Calculated properties

## molybdenum vacancy close to the a-HfO2/ML-MoS2 interface, 3.0 Å into the monolayer MoS2 from interface 1, at a site bonded to 6 S
HSE06+D3(BJ) results
remark: one site in one model; includes a wider rearrangement of the stack; the carrier is trapped on other atoms nearby; not converged with the cell's size; this method missed its lab check
transition level above valence band of monolayer MoS2 (+4/+3): 0.16 eV
transition level below conduction band of monolayer MoS2 (+4/+3): 1.96 eV
transition level above valence band of amorphous HfO2 (+4/+3): 0.98 eV
transition level below conduction band of amorphous HfO2 (+4/+3): 4.57 eV
transition level above valence band of monolayer MoS2 (+3/+2): 0.76 eV
transition level below conduction band of monolayer MoS2 (+3/+2): 1.36 eV